First-principles data

Q: What does r²SCAN give for SrCa3Al3Si5 (P3m1, #156)?
A: The calculated energy gap is 0.00 eV.

Q: What does HSE give for ordered Ga2Ge0.5Si0.5Te (I-42m, #121)?
A: The calculated energy gap is 0.87 eV.